When IrCrTe [Cmcm, No. 63] is calculated with SCAN+rVV10, the formation energy from the elements is -0.23 eV per atom.

When Sr₄PbO₅ [C2/m, No. 12] is calculated with PBEsol, the formation energy from the elements is -2.49 eV per atom.